We ran r2SCAN on r2SCAN+rVV10 geometries on a surface Si atom (bonded to 3 Si, and to Hf of the adsorbate; 0.1 Å below the adsorbate-free surface's top heavy atom; one of 2 alike) beside intact adsorbed Hf(NEtMe)4 on bare Si(100), with buckled dimers (p(2×2)) (coverage 0.42 per nm²) and found that its Bader charge on Si in the ground state is -0.03 e and its Bader charge of Si with the core hole (hole charge included) is -1.30 e. When Si diffusion via vacancies in Nb4N3 in I4/mmm, tetragonal (substitutional on the Nb site, paired with V_Nb) is calculated with r²SCAN, the net Bader charge of the Si atom in the transition state is 3.10 e, the transition-state silicon magnetic moment is 0 Bohr magnetons, the defect relaxation volume in the saddle-point configuration is -3.9 Å3 and the nearest silicon-nitrogen distance at the transition state is 1.73 Å. We ran r2SCAN on r2SCAN+rVV10 geometries on a Si atom (bonded to H and 3 C) of intact adsorbed SiHMe3 on a-Al2O3 with F coverage of 7.2 nm⁻² (at a coverage of 0.90/nm²) (remark: one small patch, and a learned potential made the glass; the surface is metastable, as it has a lower form) and found that its Bader charge on Si in the ground state is 2.75 e, its Bader charge of Si with the core hole (hole charge included) is 1.79 e and its change in adsorbate Bader electron population from the ground state to the core-hole state (overestimates electron transfer) is 0.09. When a Si atom (in ClH2Si; bonded to 2 H and Cl, and to Au of the surface) of the adsorbed product of the step SiH2Cl2 → SiH2Cl* + Cl* on pristine Au(111) (at a coverage of 0.86/nm²) is calculated with r2SCAN on r2SCAN+rVV10 geometries (remark: the real surface's full reconstruction is left out; the product may have lower forms), the Bader charge on Si in the ground state is 2.44 e, the Bader charge of Si with the core hole (hole charge included) is 1.40 e and the change in adsorbate Bader electron population from the ground state to the core-hole state (overestimates electron transfer) is 1.12.